First-principles data

[r2SCAN+rVV10] MFM capacitor at 0 V (ferroelectric: Pca21 Hf0.5Zr0.5O2 (111), both electrodes: Pt (111)), 6 cation planes thick, ordered alloy, fcc Pt strained to fit the film, abrupt single-domain model, polarization counted from cubic fluorite, with Y in place of all the outermost cations and 1/2 O removed for each outermost cation at its top interface, polarized away from the top interface (remark: not checked against measurements; an electrode reconstructed in the reference capacitor): n-type Schottky barrier shift at the top interface with respect to the stoichiometric case = 0.98 eV
[PW6B95-D3(BJ)//ωB97X-D3(BJ)] the gas-phase abstraction Ru(cymene)(chd) + CH3 → Ru(cyclo[CH2CHCHCHCHCH])(cymene) + CH4, chd: 1,3-cyclohexadiene, cymene: p-cymene (remark: the same calculation in ωB97M-V missed its lab check on transition metals' reaction enthalpies): reaction enthalpy ΔHr (298 K) = -91.0 kJ/mol